First-principles data

Compound & System & Functional & Remark & Result \\
\hline
amorphous In-Ga mixed oxide with a molar In-to-Ga ratio of 1:1 & In atom (with a share of the trapped electrons; neighbours O at 2.09, 2.11, 2.11 and 2.13 Å; nearest metal In at 2.83 Å; 2.08 Å from the defect) at an O vacancy holding one H (charge -1; as H on metal; the missing O was bonded to 2 In and 1 Ga; nearest metals In at 1.8 Å, In at 2.1 Å, Ga at 2.1 Å, In at 3.7 Å and Ga at 3.7 Å) & LAK on r2SCAN geometries & such values missed their lab check, which had only other elements; a learned potential made the glass; metals trap two of the electrons, and in HSE06 such forms are almost never as stable as charge +1 & quadrupole coupling C_Q of ¹¹⁵In 225 MHz; field-gradient asymmetry η 0.50 \\
a-InGaZnO4 obtained at a quenching rate of 3 K ps⁻¹ & In atom (bonded to 6 O at 2.15 to 2.34 Å), defect-free, quenched sample 4 & HSE06 on r2SCAN geometries & such values missed their lab check, which had only other elements; a learned potential made the glass; the sign means little, as η is near 1 & quadrupole coupling C_Q of ¹¹⁵In 117 MHz \\
amorphous In-Ga mixed oxide with a molar In-to-Ga ratio of 3:1 & In atom (neighbours O at 2.08, 2.16, 2.22, 2.24 and 2.31 Å; H at 1.96 Å; nearest metal In at 3.04 Å; 1.96 Å from the defect) at an O vacancy holding one H (charge +1; as H on metal; the missing O was bonded to 3 In and 1 Ga; nearest metals In at 2.0 Å, In at 2.2 Å, In at 2.3 Å, Ga at 2.9 Å and In at 3.7 Å) & HSE06 on r2SCAN geometries & such values missed their lab check, which had only other elements; a learned potential made the glass & quadrupole coupling C_Q of ¹¹⁵In -214 MHz; field-gradient asymmetry η 0.30 \\
a-In–Ga–Zn–O with cation ratio In:Ga:Zn = 4:1:1 & In atom (bonded to 5 O; 3.34 Å from the defect) at interstitial H (charge -1; as H on metal; nearest metals Zn at 1.7 Å, Ga at 1.7 Å, Zn at 2.3 Å, Zn at 2.7 Å and Ga at 3.1 Å) & LAK on r2SCAN geometries & such values missed their lab check, which had only other elements; a learned potential made the glass; usually not the lowest form at this charge & quadrupole coupling C_Q of ¹¹⁵In -209 MHz \\
a-In–Ga–Zn–O with cation ratio In:Ga:Zn = 3:1:1 & In atom (bonded to 6 O; 3.70 Å from the defect) at interstitial H (charge -1; as H on metal; nearest metals In at 1.8 Å, Ga at 1.9 Å, In at 2.8 Å, In at 3.0 Å and In at 3.2 Å) & DFT (r2SCAN) & such values missed their lab check, which had only other elements; a learned potential made the glass; usually not the lowest form at this charge & quadrupole coupling C_Q of ¹¹⁵In 119 MHz; field-gradient asymmetry η 0.31 \\
a-In–Ga–Zn–O with cation ratio In:Ga:Zn = 1:1:2 & In atom (bonded to 5 O; 2.34 Å from the defect) at an O vacancy (charge +2; the missing O was bonded to 1 In, 1 Ga and 2 Zn; nearest metals Zn at 1.8 Å, In at 2.3 Å, Zn at 2.5 Å, Zn at 3.0 Å and Ga at 3.1 Å) & LAK on r2SCAN geometries & such values missed their lab check, which had only other elements; a learned potential made the glass; includes a lasting rearrangement of the glass & quadrupole coupling C_Q of ¹¹⁵In 390 MHz \\
a-In–Ga–Zn–O with cation ratio In:Ga:Zn = 2:1:2 & In atom (bonded to 6 O; 2.66 Å from the defect) at interstitial H (charge -1; as H on metal; nearest metals Ga at 1.7 Å, Ga at 1.8 Å, In at 2.7 Å, Zn at 3.0 Å and Ga at 3.3 Å) & LAK on r2SCAN geometries & such values missed their lab check, which had only other elements; a learned potential made the glass; usually not the lowest form at this charge & quadrupole coupling C_Q of ¹¹⁵In 170 MHz \\
a-In–Ga–Zn–O with cation ratio In:Ga:Zn = 2:3:1 & In atom (bonded to 5 O; 3.67 Å from the defect) at an O vacancy (charge +2; the missing O was bonded to 1 In and 2 Ga; nearest metals In at 2.2 Å, Ga at 2.2 Å, Ga at 2.3 Å, In at 3.4 Å and Zn at 3.4 Å) & LAK on r2SCAN geometries & such values missed their lab check, which had only other elements; a learned potential made the glass & quadrupole coupling C_Q of ¹¹⁵In 162 MHz \\
a-In–Ga–Zn–O with cation ratio In:Ga:Zn = 3:1:2 & In atom (bonded to 6 O at 2.08 to 2.36 Å), defect-free, quenched sample 7 & r2SCAN with semicore states & such values missed their lab check, which had only other elements; a learned potential made the glass; the sign means little, as η is near 1 & quadrupole coupling C_Q of ¹¹⁵In 308 MHz \\
amorphous In2O3 (a-In2O3) & In atom (bonded to 5 O at 2.06 to 2.47 Å), defect-free, quenched sample 3 & LAK on r2SCAN geometries & such values missed their lab check, which had only other elements; a learned potential made the glass; the sign means little, as η is near 1 & quadrupole coupling C_Q of ¹¹⁵In -221 MHz \\
a-In–Ga–Zn–O with cation ratio In:Ga:Zn = 10:1:1 & In atom (bonded to 5 O; 3.97 Å from the defect) at interstitial H (charge -1; as a hydroxyl; nearest metals In at 2.4 Å, In at 2.5 Å, In at 2.6 Å, In at 2.7 Å and In at 2.9 Å) & LAK on r2SCAN geometries & such values missed their lab check, which had only other elements; a learned potential made the glass; the structure isn't a minimum in HSE06; it may ionize in a larger cell; metals trap two of the electrons, and in HSE06 such forms are almost never as stable as charge +1; includes a lasting rearrangement of the glass & quadrupole coupling C_Q of ¹¹⁵In -149 MHz \\
amorphous In-Ga-Zn oxide (In:Ga:Zn = 4:2:3) & In atom (bonded to 6 O at 2.18 to 2.27 Å), defect-free, quenched sample 6 & HSE06 on r2SCAN geometries & such values missed their lab check, which had only other elements; a learned potential made the glass & quadrupole coupling C_Q of ¹¹⁵In 120 MHz \\
a-In–Ga–Zn–O with cation ratio In:Ga:Zn = 2:2:1 & In atom (bonded to 5 O and 1 H; to 5 O without the defect; 2.03 Å from the defect) at interstitial H (charge -1; as H on metal; nearest metals In at 1.9 Å, In at 2.0 Å, In at 2.8 Å, In at 3.1 Å and In at 3.4 Å) & LAK on r2SCAN geometries & such values missed their lab check, which had only other elements; a learned potential made the glass; usually not the lowest form at this charge & quadrupole coupling C_Q of ¹¹⁵In -159 MHz \\
amorphous In-Ga-Zn oxide (In:Ga:Zn = 5:1:6) & In atom (bonded to 6 O at 2.14 to 2.33 Å), defect-free, quenched sample 2 & DFT (r2SCAN) & such values missed their lab check, which had only other elements; a learned potential made the glass; the sign means little, as η is near 1 & quadrupole coupling C_Q of ¹¹⁵In 161 MHz; field-gradient asymmetry η 0.98 \\
a-In–Ga–Zn–O with cation ratio In:Ga:Zn = 5:1:3 & In atom (bonded to 5 O and 1 H; to 6 O without the defect; 2.05 Å from the defect) at an O vacancy holding one H (charge +1; as H on metal; the missing O was bonded to 3 In and 1 Zn; nearest metals In at 2.0 Å, In at 2.4 Å, In at 2.5 Å, Zn at 2.9 Å and In at 3.4 Å) & LAK on r2SCAN geometries & such values missed their lab check, which had only other elements; a learned potential made the glass; the structure isn't a minimum in HSE06 & quadrupole coupling C_Q of ¹¹⁵In 156 MHz \\
amorphous In-Zn oxide (In:Zn = 1:1) & In atom (bonded to 6 O; 2.89 Å from the defect) at interstitial H (charge -1; as a hydroxyl; nearest metals In at 2.6 Å, In at 2.6 Å, Zn at 2.7 Å, In at 2.7 Å and In at 2.9 Å) & DFT (r2SCAN) & such values missed their lab check, which had only other elements; a learned potential made the glass; it may ionize in a larger cell; metals trap two of the electrons, and in HSE06 such forms are almost never as stable as charge +1; the sign means little, as η is near 1 & quadrupole coupling C_Q of ¹¹⁵In 138 MHz; field-gradient asymmetry η 0.94 \\